Calculated properties

According to GGA-PBEsol, HfCuSn in P63mc has a D(E) averaged from about 0.4 eV below to about 0.4 eV above EF of 0.364 states/eV per atom. At the GGA-PBEsol level, ZnRaPF (101) in P4/nmm, #129 (7.6 Å slab) shows an EA of 3.0 eV.